Computed values

Formula	Case	Method	Remark	min. Ru-Al bond distance [Å]	Distance from Ru to its farthest bonded Al neighbor [Å]	d_min(Ru–Ru) [Å]	Length of the longest ruthenium–ruthenium bond [Å]	Ru–S bond length to the adsorbate [Å]
clean RuAl(110)	surface Ru atom (bonded to 6 Al and 4 Ru, and to S of the adsorbate; 0.2 Å above the adsorbate-free surface's top heavy atom) beside reacted SF6 (split into F3S (on Ru), 2 × F (on Al and Ru) and F (on Al)), coverage 1.00 per nm²	r2SCAN+rVV10	other products may be lower	2.54	2.75	3.02	3.14	2.01